splitting of the Ge-H bond of the SiGe model compound GeH2(SiH3)-H by the F⁻ anion in water, 3 further explicit waters, etchant at 1 mol/L, direct path with no adduct | DLPNO-CCSD(T)/CBS//B3LYP-D4 plus ωB97M-V/SMD solvation (remark: this method missed its lab check) | complexation free energy at 25 °C (reactant complex minus separated reactants): 35.8 kJ/mol | transition-state Gibbs energy with respect to the separated reactants at 25 °C (Ge-F bond forming, Ge-H bond breaking, hydrogen transfer): 194.8 kJ/mol | Gibbs free energy of the product complex relative to the separated reactants at 25 °C: 63.3 kJ/mol
aqueous cleavage of the Si-N bond of Si(NH2)-NH at a corner of the cage Si4(NH)6, whose other corners bear H (a cluster model of silicon nitride) by water, 3 further explicit waters, in pure water, associative path | LC-ωPBE-D3(BJ)/SMD//B3LYP-D4 (remark: this method missed its lab check) | complexation free energy at 25 °C (reactant complex minus separated reactants): -1.9 kJ/mol | free energy of TS1 (Si–O formation with H transfer) relative to the isolated reactants at 25 °C: 72.8 kJ/mol | G(adduct intermediate) − G(separated reactants) at 25 °C: 26.3 kJ/mol | G(TS2) − G(separated reactants) for the Si–N bond-breaking step at 25 °C: 38.1 kJ/mol | Gibbs free energy of the product complex relative to the separated reactants at 25 °C: -88.1 kJ/mol
the aqueous cleavage of the Si-O bond of Si(OH)2F-OSi(OH)3 (a cluster model of SiO2) by water (helped by H2PO4⁻), 3 further explicit waters, etchant at 1 mol/L, associative path | PBE0-D3(BJ)/SMD//B3LYP-D4 (remark: this method missed its lab check) | complexation free energy at 25 °C (reactant complex minus separated reactants): -29.1 kJ/mol | first transition-state free energy referenced to the reactants at infinite separation (silicon–oxygen bond formation, 25 °C): 20.1 kJ/mol | free-energy difference at 25 °C (first intermediate, an adduct, minus separated reactants): 9.5 kJ/mol | relative free energy at 25 °C of the adduct formed as the second intermediate, with the sum of the isolated reactants set to zero: 19.3 kJ/mol | free energy of the H-transfer transition state TS3 relative to the isolated reactants at 25 °C: 35.9 kJ/mol | Gibbs energy of the third reaction intermediate (adduct) minus the summed Gibbs energies of the individual reactants at 25 °C: 33.4 kJ/mol
wet-etch step in which aqueous H3PO4 cleaves the Si-H bond on silicon (modeled as the cluster SiH(SiH3)2-H), 3 further explicit waters, etchant at 1 mol/L, direct path with no adduct | ωB97M-V/C-PCM//B3LYP-D4 (remark: this method missed its lab check) | complexation free energy at 25 °C (reactant complex minus separated reactants): 37.5 kJ/mol | activation free energy ΔG‡ for Si–H scission with Si–O bond formation and 2 H transfers at 25 °C (referenced to infinitely separated reactants): 123.8 kJ/mol | Gibbs free energy of the product complex relative to the separated reactants at 25 °C: -31.9 kJ/mol
aqueous cleavage of the Si-O bond of SiH-O at a corner of the cage Si4O6, whose other corners bear H (a cluster model of hydrogen silsesquioxane) by water, 3 further explicit waters, in pure water, associative path | PBE0-D3(BJ)/SMD//B3LYP-D4 (remark: this method missed its lab check) | complexation free energy at 25 °C (reactant complex minus separated reactants): 25.6 kJ/mol | free-energy difference at 25 °C (first intermediate, an adduct, minus separated reactants): 21.2 kJ/mol | relative free energy at 25 °C of the adduct formed as the second intermediate, with the sum of the isolated reactants set to zero: 46.6 kJ/mol | Gibbs free energy of the product complex relative to the separated reactants at 25 °C: -62.1 kJ/mol
the aqueous cleavage of the Si-O bond of SiH2(OH)-OSiH3 (a cluster model of hydrogen silsesquioxane) by HF2⁻, 3 further explicit waters, etchant at 1 mol/L, associative path | ωB97M-V/C-PCM//B3LYP-D4 (remark: this method missed its lab check) | complexation free energy at 25 °C (reactant complex minus separated reactants): 26.9 kJ/mol | first transition-state free energy referenced to the reactants at infinite separation (silicon–fluorine bond formation, 25 °C): 43.9 kJ/mol | G(adduct intermediate) − G(separated reactants) at 25 °C: 23.3 kJ/mol | Gibbs free energy of the product complex relative to the separated reactants at 25 °C: 4.2 kJ/mol
the aqueous cleavage of the Si-Ge bond of SiH(GeH3)2-GeH3 (a cluster model of SiGe) by F⁻, 3 further explicit waters, etchant at 1 mol/L, associative path | r²SCAN-D4/SMD//B3LYP-D4 (remark: this method missed its lab check) | complexation free energy at 25 °C (reactant complex minus separated reactants): 36.1 kJ/mol | first transition-state free energy referenced to the reactants at infinite separation (silicon–fluorine bond formation, 25 °C): 71.3 kJ/mol | free-energy difference at 25 °C (first intermediate, an adduct, minus separated reactants): 53.1 kJ/mol | G(INT2) − G(separated reactants) at 25 °C (bond broken, new group on the center): 80.7 kJ/mol | Gibbs free energy of TS3 (Si–O bond formation with H transfer) relative to the separated reactants at 25 °C: 89.1 kJ/mol | Gibbs free energy of the product complex relative to the separated reactants at 25 °C: 6.6 kJ/mol
Si–N bond cleavage by aqueous OH⁻ in the silicon nitride cluster model Si(NH2)F2-NHSiH3, 3 further explicit waters, etchant at 1 mol/L, associative path | ωB97M-V/SMD//B3LYP-D4 (remark: this method missed its lab check) | complexation free energy at 25 °C (reactant complex minus separated reactants): 28.6 kJ/mol | free energy of TS1 (Si–O formation with H transfer) relative to the isolated reactants at 25 °C: 44.3 kJ/mol | free-energy difference at 25 °C (first intermediate, an adduct, minus separated reactants): -44.6 kJ/mol | G(TS2) − G(separated reactants) for H transfer at 25 °C: 7.6 kJ/mol | relative free energy at 25 °C of the adduct formed as the second intermediate, with the sum of the isolated reactants set to zero: 5.8 kJ/mol | TS3 free energy vs. free reactants (H transfer with Si-N bond rupture, 25 °C): 6.5 kJ/mol
aqueous Si–O bond cleavage in the low-k SiCOH model cluster Si(CH3)3–OSiH3 by H2O with the assistance of ethylenediamine, 3 further explicit waters, etchant at 1 mol/L, associative path | LC-ωPBE-D3(BJ)/SMD//B3LYP-D4 (remark: this method missed its lab check) | complexation free energy at 25 °C (reactant complex minus separated reactants): 21.9 kJ/mol | free energy of TS1 (Si–O formation with H transfer) relative to the isolated reactants at 25 °C: 88.7 kJ/mol | G(adduct intermediate) − G(separated reactants) at 25 °C: 82.8 kJ/mol | G(TS2) − G(separated reactants) for the Si–O bond-breaking step at 25 °C: 86.5 kJ/mol | Gibbs free energy of the product complex relative to the separated reactants at 25 °C: 25.2 kJ/mol
aqueous cleavage of the Si-F bond of Si(OSiH3)3-F (a cluster model of fluorinated SiO2) by HO2⁻ (keeping its O-O bond), 3 further explicit waters, etchant at 1 mol/L, associative path | ωB97M-V/C-PCM//B3LYP-D4 (remark: this method missed its lab check) | complexation free energy at 25 °C (reactant complex minus separated reactants): 23.5 kJ/mol | G(adduct intermediate) − G(separated reactants) at 25 °C: -22.2 kJ/mol | G(TS2) − G(separated reactants) for the Si–F bond-breaking step at 25 °C: 11.1 kJ/mol | Gibbs free energy of the product complex relative to the separated reactants at 25 °C: -5.6 kJ/mol
wet-chemical oxidation of SiGe by aqueous peracetic acid as modeled at the Ge-H bond of the GeH(SiH3)F-H cluster, 3 further explicit waters, etchant at 1 mol/L, multistep oxidation | r²SCAN-D4/SMD//B3LYP-D4 (remark: this method missed its lab check) | complexation free energy at 25 °C (reactant complex minus separated reactants): 22.5 kJ/mol | G(adduct intermediate) − G(separated reactants) at 25 °C: 18.7 kJ/mol | Gibbs energy of the second transition state relative to the separated reactants (Ge-O forms, H-O forms, Ge-H breaks and O-O breaks, 25 °C): 61.7 kJ/mol | Gibbs free energy of the product complex relative to the separated reactants at 25 °C: -359.7 kJ/mol
reaction of Si(OH)3-F with aqueous H3O⁺ that breaks the Si-F bond by acid hydrolysis, 3 further explicit waters, etchant at 1 mol/L, associative path | ωB97M-V/SMD//B3LYP-D4 (remark: this method missed its lab check; probably too high, as the hydronium must stay beside the bond) | complexation free energy at 25 °C (reactant complex minus separated reactants): 29.5 kJ/mol | first transition-state free energy referenced to the reactants at infinite separation (silicon–oxygen bond formation, 25 °C): 61.2 kJ/mol | G(adduct intermediate) − G(separated reactants) at 25 °C: 60.0 kJ/mol | Gibbs free energy of TS2 (Si–F bond cleavage with 2 H transfers) relative to the separated reactants at 25 °C: 97.9 kJ/mol | Gibbs free energy of the product complex relative to the separated reactants at 25 °C: 63.0 kJ/mol
OH⁻-induced splitting of Si(OH)3-NHSi(CH3)3 (SiCN model cluster) at its Si–N bond under aqueous conditions, 3 further explicit waters, etchant at 1 mol/L, associative path | ωB97M-V/SMD//B3LYP-D4 (remark: this method missed its lab check) | complexation free energy at 25 °C (reactant complex minus separated reactants): -4.5 kJ/mol | first transition-state free energy referenced to the reactants at infinite separation (silicon–oxygen bond formation, 25 °C): 42.2 kJ/mol | free-energy difference at 25 °C (first intermediate, an adduct, minus separated reactants): 23.3 kJ/mol | G(TS2) − G(separated reactants) for H transfer at 25 °C: 51.9 kJ/mol | relative free energy at 25 °C of the adduct formed as the second intermediate, with the sum of the isolated reactants set to zero: 30.1 kJ/mol | TS3 free energy vs. free reactants (H transfer with Si-N bond rupture, 25 °C): 33.0 kJ/mol
neutral hydrolysis of the Si-N bond in the silicon oxynitride cluster model Si(OSiH3)(NH2)2-NHSiH3 in water, 3 further explicit waters, in pure water, associative path | PBE0-D3(BJ)/SMD//B3LYP-D4 (remark: this method missed its lab check) | complexation free energy at 25 °C (reactant complex minus separated reactants): 7.7 kJ/mol | first transition-state free energy referenced to the reactants at infinite separation (silicon–oxygen bond formation, 25 °C): 74.7 kJ/mol | free-energy difference at 25 °C (first intermediate, an adduct, minus separated reactants): -12.4 kJ/mol | relative free energy at 25 °C of the adduct formed as the second intermediate, with the sum of the isolated reactants set to zero: 31.9 kJ/mol | Gibbs energy of the third reaction intermediate (adduct) minus the summed Gibbs energies of the individual reactants at 25 °C: 8.3 kJ/mol | free energy of the Si–N bond-breaking transition state TS4 relative to the isolated reactants at 25 °C: 16.1 kJ/mol
SiF2-Si + HF reaction in water (Si–Si cleavage, (100)-like edge of the H-capped Si10 cage), 3 further explicit waters, etchant at 1 mol/L, associative path | ωB97M-V/C-PCM//B3LYP-D4 (remark: this method missed its lab check) | complexation free energy at 25 °C (reactant complex minus separated reactants): 38.4 kJ/mol | G(adduct intermediate) − G(separated reactants) at 25 °C: 33.8 kJ/mol | free energy of the second transition state (Si–Si bond breaking, 2 hydrogen transfers) with respect to the isolated reactants at 25 °C: 73.7 kJ/mol | Gibbs free energy of the product complex relative to the separated reactants at 25 °C: -63.8 kJ/mol
cleavage of the Si–O bond by HF in water for the Si(OH)3-OSiH3 cluster model of SiO2, 3 further explicit waters, etchant at 1 mol/L, associative path | r²SCAN-D4/SMD//B3LYP-D4 (remark: this method missed its lab check) | complexation free energy at 25 °C (reactant complex minus separated reactants): 10.9 kJ/mol | G(TS1) − ΣG(isolated reactants) at 25 °C (Si–F bond formation and 2 H transfers): 49.1 kJ/mol | free-energy difference at 25 °C (first intermediate, an adduct, minus separated reactants): 26.3 kJ/mol | relative free energy at 25 °C of the adduct formed as the second intermediate, with the sum of the isolated reactants set to zero: 38.9 kJ/mol | Gibbs free energy of the product complex relative to the separated reactants at 25 °C: 8.6 kJ/mol
cleavage of the Ge–O bond by H3PO4 in water for the GeCl(OH)2-OGeH3 cluster model of GeO2, 3 further explicit waters, etchant at 1 mol/L, associative path | ωB97M-V/C-PCM//B3LYP-D4 (remark: this method missed its lab check) | complexation free energy at 25 °C (reactant complex minus separated reactants): 13.2 kJ/mol | first transition-state free energy referenced to the reactants at infinite separation (germanium–oxygen bond formation, 25 °C): 18.3 kJ/mol | free-energy difference at 25 °C (first intermediate, an adduct, minus separated reactants): 9.8 kJ/mol | G(TS2) − G(separated reactants) for H transfer at 25 °C: 14.5 kJ/mol | relative free energy at 25 °C of the adduct formed as the second intermediate, with the sum of the isolated reactants set to zero: 15.6 kJ/mol | Gibbs free energy of the product complex relative to the separated reactants at 25 °C: 58.0 kJ/mol
the aqueous cleavage of the Ge-O bond of GeH2(SiH3)-OH (a cluster model of SiGe) by HCl, 3 further explicit waters, etchant at 1 mol/L, its parts already together, associative path | PBE0-D3(BJ)/SMD//B3LYP-D4 (remark: this method missed its lab check) | complexation free energy at 25 °C (reactant complex minus separated reactants): 5.5 kJ/mol | G(TS1) − ΣG(isolated reactants) at 25 °C (Ge–Cl bond formation and 2 H transfers): 24.1 kJ/mol | G(adduct intermediate) − G(separated reactants) at 25 °C: -1.2 kJ/mol | Gibbs free energy of the product complex relative to the separated reactants at 25 °C: -4.4 kJ/mol
the aqueous cleavage of the Si-O bond of Si(CH3)3-OSiH3 (a cluster model of a low-k organosilicate) by F⁻ with NH4⁺, 3 further explicit waters, etchant at 1 mol/L, its parts already together, associative path | ωB97M-V/C-PCM//B3LYP-D4 (remark: this method missed its lab check) | complexation free energy at 25 °C (reactant complex minus separated reactants): 39.0 kJ/mol | first transition-state free energy referenced to the reactants at infinite separation (silicon–fluorine bond formation, 25 °C): 83.1 kJ/mol | G(adduct intermediate) − G(separated reactants) at 25 °C: 76.5 kJ/mol | G(TS2) − G(separated reactants) for the Si–O bond-breaking step at 25 °C: 79.5 kJ/mol | Gibbs free energy of the product complex relative to the separated reactants at 25 °C: 51.5 kJ/mol
Si-C cleavage by OH⁻(aq) in Si(OH)3-CH2CH2SiH3 (cluster model for SiC or SiCO), 3 further explicit waters, etchant at 1 mol/L, associative path | LC-ωPBE-D3(BJ)/SMD//B3LYP-D4 (remark: this method missed its lab check) | complexation free energy at 25 °C (reactant complex minus separated reactants): -10.5 kJ/mol | first transition-state free energy referenced to the reactants at infinite separation (silicon–oxygen bond formation, 25 °C): 62.6 kJ/mol | G(adduct intermediate) − G(separated reactants) at 25 °C: 35.6 kJ/mol | ΔG‡(TS2) with respect to the separated reactants for Si–C scission with H transfer at 25 °C: 149.5 kJ/mol | Gibbs free energy of the product complex relative to the separated reactants at 25 °C: -97.1 kJ/mol
aqueous cleavage of the Si-O bond of SiF3-OAs(OH)2 (a cluster model of arsenic-doped oxide) by acid hydrolysis with H3O⁺, 3 further explicit waters, etchant at 1 mol/L, associative path | ωB97M-V/C-PCM//B3LYP-D4 (remark: this method missed its lab check; probably too high, as the hydronium must stay beside the bond) | complexation free energy at 25 °C (reactant complex minus separated reactants): 40.2 kJ/mol | first transition-state free energy referenced to the reactants at infinite separation (silicon–oxygen bond formation, 25 °C): 52.4 kJ/mol | free-energy difference at 25 °C (first intermediate, an adduct, minus separated reactants): 47.8 kJ/mol | G(TS2) − G(separated reactants) for H transfer at 25 °C: 72.7 kJ/mol | relative free energy at 25 °C of the adduct formed as the second intermediate, with the sum of the isolated reactants set to zero: 73.3 kJ/mol | Gibbs energy of the third reaction intermediate (adduct) minus the summed Gibbs energies of the individual reactants at 25 °C: 55.1 kJ/mol
the aqueous cleavage of the B-O bond of B(OH)2-OSi(OH)3 (a cluster model of borosilicate glass) by HO2⁻ (keeping its O-O bond), 3 further explicit waters, etchant at 1 mol/L, associative path | LC-ωPBE-D3(BJ)/SMD//B3LYP-D4 (remark: this method missed its lab check) | complexation free energy at 25 °C (reactant complex minus separated reactants): -11.8 kJ/mol | first transition-state free energy referenced to the reactants at infinite separation (boron–oxygen bond formation, 25 °C): 12.4 kJ/mol | G(adduct intermediate) − G(separated reactants) at 25 °C: -33.7 kJ/mol | G(TS2) − G(separated reactants) for the B–O bond-breaking step at 25 °C: 18.7 kJ/mol | Gibbs free energy of the product complex relative to the separated reactants at 25 °C: 1.1 kJ/mol
hydrolytic cleavage of the Si-Si bond of SiH2(OH)-SiH2SiH3 in liquid water (cluster model for Si), 3 further explicit waters, in pure water, direct path with no adduct | PBE0-D3(BJ)/SMD//B3LYP-D4 (remark: this method missed its lab check) | complexation free energy at 25 °C (reactant complex minus separated reactants): 10.1 kJ/mol | first-step activation free energy measured from the separated reactants (Si–O formation with Si–Si scission and H transfer, 25 °C): 91.4 kJ/mol | ΔG of the intermediate vs. separated reactants (bond broken, new group bound to the center, 25 °C): 66.2 kJ/mol | ΔG(TS2, 2 H transfers) vs. separated reactants at 25 °C: 67.1 kJ/mol | Gibbs free energy of the product complex relative to the separated reactants at 25 °C: -65.4 kJ/mol
aqueous cleavage of the Si-O bond of Si(OH)-O at a corner of the prism Si6O9, on the edge between its two triangles, whose other corners bear H (a cluster model of SiO2) by F⁻, 3 further explicit waters, etchant at 1 mol/L, associative path | LC-ωPBE-D3(BJ)/SMD//B3LYP-D4 (remark: this method missed its lab check) | complexation free energy at 25 °C (reactant complex minus separated reactants): 17.0 kJ/mol | first transition-state free energy referenced to the reactants at infinite separation (silicon–fluorine bond formation, 25 °C): 46.2 kJ/mol | G(adduct intermediate) − G(separated reactants) at 25 °C: 21.6 kJ/mol | G(TS2) − G(separated reactants) for the Si–O bond-breaking step at 25 °C: 71.7 kJ/mol | Gibbs free energy of the product complex relative to the separated reactants at 25 °C: 26.6 kJ/mol
the aqueous oxidation of the Si-Ge bond of SiH2(GeH3)-GeH3 (a cluster model of SiGe) by H2O2 with HCl, 3 further explicit waters, etchant at 1 mol/L, its parts already together, one-step oxidation | ωB97M-V/C-PCM//B3LYP-D4 (remark: this method missed its lab check) | complexation free energy at 25 °C (reactant complex minus separated reactants): 51.9 kJ/mol | Gibbs energy of the transition state relative to the separated reactants (Si-O forms, Ge-O forms, Si-Ge breaks, O-O breaks and H transfer, 25 °C): 140.0 kJ/mol | Gibbs free energy of the product complex relative to the separated reactants at 25 °C: -394.0 kJ/mol
aqueous-phase HF attack cleaving the Si–O linkage of a Si(OH)3-OB(OH)2 cluster representing borosilicate glass, 3 further explicit waters, etchant at 1 mol/L, associative path | PBE0-D3(BJ)/SMD//B3LYP-D4 (remark: this method missed its lab check) | complexation free energy at 25 °C (reactant complex minus separated reactants): 7.0 kJ/mol | first transition-state free energy referenced to the reactants at infinite separation (silicon–fluorine bond formation, 25 °C): 61.0 kJ/mol | free-energy difference at 25 °C (first intermediate, an adduct, minus separated reactants): 29.2 kJ/mol | relative free energy at 25 °C of the adduct formed as the second intermediate, with the sum of the isolated reactants set to zero: 33.9 kJ/mol | Gibbs free energy of the product complex relative to the separated reactants at 25 °C: -5.9 kJ/mol
HO2⁻-mediated Si–H bond oxidation of the SiGe model cluster Si(GeH3)(SiH3)(OH)–H in aqueous solution, 3 further explicit waters, etchant at 1 mol/L, multistep oxidation | LC-ωPBE-D3(BJ)/SMD//B3LYP-D4 (remark: this method missed its lab check) | complexation free energy at 25 °C (reactant complex minus separated reactants): -12.3 kJ/mol | first transition-state free energy referenced to the reactants at infinite separation (silicon–oxygen bond formation, 25 °C): 22.8 kJ/mol | G(adduct intermediate) − G(separated reactants) at 25 °C: 10.4 kJ/mol | second transition-state free energy at 25 °C for oxygen–hydrogen bond formation with hydrogen transfer and cleavage of the Si–H and O–O bonds, referenced to infinitely separated reactants: 76.0 kJ/mol | Gibbs free energy of the product complex relative to the separated reactants at 25 °C: -448.4 kJ/mol
Ge–Si bond oxidation in Ge(SiH3)2(OH)-SiH3 (SiGe cluster model) by aqueous H2O2, 3 further explicit waters, etchant at 1 mol/L, multistep oxidation | ωB97M-V/SMD//B3LYP-D4 (remark: this method missed its lab check) | complexation free energy at 25 °C (reactant complex minus separated reactants): 19.3 kJ/mol | G(TS1) − ΣG(isolated reactants) at 25 °C (Si–O bond formation and 2 H transfers): 79.9 kJ/mol | Gibbs free energy change from the isolated reactants to the first intermediate, in which the bond remains intact, at 25 °C: 51.1 kJ/mol | G(TS2) − G(separated reactants) for the Ge–Si bond-breaking step at 25 °C: 82.3 kJ/mol | ΔG(INT2) vs. separated reactants (bond broken, site left vacant, 25 °C): 45.1 kJ/mol | Gibbs energy of the third transition state relative to the separated reactants (Ge-O forms, O-O breaks and 2 H transfers, 25 °C): 104.5 kJ/mol
Si–O bond cleavage by aqueous F⁻ in SiF3-OGe(OH)3 (a cluster model of SiGe oxide), 3 further explicit waters, etchant at 1 mol/L, associative path | PBE0-D3(BJ)/SMD//B3LYP-D4 (remark: this method missed its lab check) | complexation free energy at 25 °C (reactant complex minus separated reactants): 9.5 kJ/mol | free-energy difference at 25 °C (first intermediate, an adduct, minus separated reactants): -36.7 kJ/mol | Gibbs energy at 25 °C of the second transition state, where the silicon–oxygen bond forms, referenced to infinitely separated reactants: -11.5 kJ/mol | relative free energy at 25 °C of the adduct formed as the second intermediate, with the sum of the isolated reactants set to zero: -18.3 kJ/mol | Gibbs free energy of TS3 (3 H transfers) relative to the separated reactants at 25 °C: 3.7 kJ/mol | Gibbs energy of the third reaction intermediate (adduct) minus the summed Gibbs energies of the individual reactants at 25 °C: -3.8 kJ/mol
Si–N bond cleavage by F⁻ in the silicon nitride cluster model SiF3-NH2 in aqueous solution, 3 further explicit waters, etchant at 1 mol/L, associative path | ωB97M-V/C-PCM//B3LYP-D4 (remark: this method missed its lab check) | complexation free energy at 25 °C (reactant complex minus separated reactants): 37.4 kJ/mol | free-energy difference at 25 °C (first intermediate, an adduct, minus separated reactants): -31.9 kJ/mol | Gibbs energy at 25 °C of the second transition state, where the silicon–oxygen bond forms, referenced to infinitely separated reactants: 6.3 kJ/mol | relative free energy at 25 °C of the adduct formed as the second intermediate, with the sum of the isolated reactants set to zero: 3.7 kJ/mol | Gibbs energy of the third reaction intermediate (adduct) minus the summed Gibbs energies of the individual reactants at 25 °C: -75.6 kJ/mol | free energy of the Si–N bond-breaking transition state TS4 relative to the isolated reactants at 25 °C: -44.3 kJ/mol
HF2⁻-induced splitting of SiH2(GeH3)-GeH3 (SiGe model cluster) at its Si–Ge bond under aqueous conditions, 3 further explicit waters, etchant at 1 mol/L, associative path | PBE0-D3(BJ)/SMD//B3LYP-D4 (remark: this method missed its lab check) | complexation free energy at 25 °C (reactant complex minus separated reactants): 30.0 kJ/mol | first transition-state free energy referenced to the reactants at infinite separation (silicon–fluorine bond formation, 25 °C): 61.9 kJ/mol | free-energy difference at 25 °C (first intermediate, an adduct, minus separated reactants): 59.6 kJ/mol | G(INT2) − G(separated reactants) at 25 °C (bond broken, new group on the center): 85.0 kJ/mol | Gibbs free energy of TS3 (Si–F bond formation with H transfer) relative to the separated reactants at 25 °C: 87.6 kJ/mol | Gibbs free energy change ΔG from the free reactants to the 3rd intermediate (bond broken, central atom bearing a new group) at 25 °C: 85.6 kJ/mol
Si(OH)3-NHSiH3 + H3O⁺ acid hydrolysis reaction in water (Si–N cleavage, silicon nitride cluster model), 3 further explicit waters, etchant at 1 mol/L, associative path | LC-ωPBE-D3(BJ)/SMD//B3LYP-D4 (remark: this method missed its lab check) | complexation free energy at 25 °C (reactant complex minus separated reactants): 27.8 kJ/mol | first transition-state free energy referenced to the reactants at infinite separation (silicon–oxygen bond formation, 25 °C): 42.6 kJ/mol | free-energy difference at 25 °C (first intermediate, an adduct, minus separated reactants): 25.2 kJ/mol | relative free energy at 25 °C of the adduct formed as the second intermediate, with the sum of the isolated reactants set to zero: 38.8 kJ/mol | ΔG(separated reactants → Si-N cleavage TS3) at 25 °C: 47.5 kJ/mol | Gibbs free energy of the product complex relative to the separated reactants at 25 °C: -23.3 kJ/mol